First-principles data

Compound, Space group, Case, Functional, Lattice parameter a [Å], ρ [g/cm³], Mean nearest-neighbour distance [Å], avg. NN distance at the Ru site (6 neighbors) [Å]
Pb2RuTaO6, Fm-3m, at 4 GPa, PBEsol, 7.910, 10.63, 2.140, 1.980